Computed values

## amorphous InGaZnO₄ with a low mass density of 4.75 g cm⁻³, In atom (bonded to 6 O; 3.63 Å from the defect) at an O vacancy holding one H (charge -1; as H on metal; the missing O was bonded to 2 Ga and 1 Zn; nearest metals Zn at 1.7 Å, Ga at 1.7 Å, Ga at 2.9 Å, Ga at 3.5 Å and In at 3.8 Å)
r²SCAN results
remark: such values missed their lab check, which had only other elements; a learned potential made the glass; metals trap two of the electrons, and in HSE06 such forms are almost never as stable as charge +1; the sign means little, as η is near 1
C_Q (e²qQ/h) of ¹¹⁵In: -227 MHz
asymmetry parameter of the nuclear quadrupole interaction: 0.92